Calculated properties

| crystal | case | method | remark | most negative segregation energy among the sites, from the most stable site in bulk Al (negative = attractive) [eV] |
|---|---|---|---|---|
| Cu at the Σ11 (113)[1-10] symmetric tilt grain boundary in fcc Al | 1.08 solute atoms per nm² | RPBE | the same calculation in r2SCAN missed its lab check | -0.05 |